Computed values

unsupported monoclinic θ-Al2O3(001) film (C2/m, 6 cation layers), Miller indices referred to a 11.8 × 2.9 × 5.6 Å cell, 2×1 surface cell, 2 HF adsorbed per 34 Å² cell on each surface by LDA on r²SCAN+rVV10 geometries (remark: not checked against measurements) -> surface energy (mean of both faces, relative to the crystal and free HF at 0 K) -0.85 J/m², energy relative to the bulk α (corundum, R-3c) phase and free HF at 0 K -23.8 meV per cation, energy of the crystal that it was cut from relative to the bulk α (corundum, R-3c) phase 127.8 meV per cation, energy change from the bare film (per HF taken up, negative if favorable) -3.726 eV
substrate-free Hf0.5Zr0.5O2 film 5 cation layers thick, cut parallel to the (101) plane of the tetragonal P42/nmc crystal, 3.6 x 3.6 x 5.2 Å reference cell for hkl, interleaved Hf and Zr planes, top and bottom surfaces each with 1 HCl adsorbed per 45 Å² cell by PBEsol on r²SCAN+rVV10 geometries (remark: not checked against measurements) -> surface energy (mean of both faces, relative to the crystal and free HCl at 0 K) 0.53 J/m², energy relative to the bulk monoclinic (P21/c) phase and free HCl at 0 K 257.0 meV per cation, energy of the crystal that it was cut from relative to the bulk monoclinic (P21/c) phase 106.6 meV per cation, energy change from the bare film (per HCl taken up, negative if favorable) -1.921 eV
substrate-free HfO2 film 6 cation layers thick, cut parallel to the (100) plane of the antipolar Pbca crystal, hkl for a 10.0 × 5.2 × 5.0 Å cell, adsorbate-free, in-plane cell optimized, areas quoted as cleaved by HSE06 on r²SCAN+rVV10 geometries (remark: not checked against measurements) -> surface energy (mean of both faces) 1.93 J/m², energy relative to the bulk monoclinic (P21/c) phase 586.2 meV per cation, energy of the crystal that it was cut from relative to the bulk monoclinic (P21/c) phase 57.8 meV per cation, magnitude of the difference between its faces' vacuum levels 0.00 eV
Al3Ni2(11-21) slab (P-3m1, #164), outer planes as cut: Al/Al/Ni/Al at depths of 0.0/0.6/0.9/1.2 Å, axes: 4.0 × 4.0 × 4.9 Å by r²SCAN+rVV10//rev-vdW-DF2 (remark: not checked against measurements) -> surface energy (at mid-range chemical potentials) 2.06 J/m²
WSi2(211) slab (I4/mmm, #139), outer planes as cut: Si/W/Si/Si at depths of 0.0/0.5/1.0/1.4 Å, axes: 3.2 × 3.2 × 7.9 Å by rev-vdW-DF2 (remark: not checked against measurements) -> surface energy 2.54 J/m²
substrate-free ZrO2 film 6 cation layers thick, cut parallel to the (001) plane of the antipolar Pbca crystal, indices defined for lattice constants 10.1, 5.3, 5.1 Å, nothing adsorbed by LDA on r²SCAN+rVV10 geometries (remark: not checked against measurements) -> surface energy (mean of both faces) 1.93 J/m², energy relative to the bulk monoclinic (P21/c) phase 558.6 meV per cation, energy of the crystal that it was cut from relative to the bulk monoclinic (P21/c) phase 26.4 meV per cation, magnitude of the difference between its faces' vacuum levels 0.00 eV
a free-standing (110) film of 8 cation layers cut from zinc blende (F-43m) AlN, indexed on a 4.4 × 4.4 × 4.4 Å cell, bare by HSE06 on r²SCAN+rVV10 geometries (remark: not checked against measurements) -> surface energy (mean of both faces) 2.45 J/m², energy relative to the bulk wurtzite (P63mc) phase 566.8 meV per cation, energy of the crystal that it was cut from relative to the bulk wurtzite (P63mc) phase 51.5 meV per cation, magnitude of the difference between its faces' vacuum levels 0.00 eV
TiSi2 (Fddd), (113) surface, outer planes as cut: Ti/Si/Si/Si at depths of 0.0/0.2/0.8/1.0 Å, axes: 4.8 × 8.3 × 8.5 Å by RPBE//rev-vdW-DF2 (remark: not checked against measurements) -> surface energy 2.09 J/m²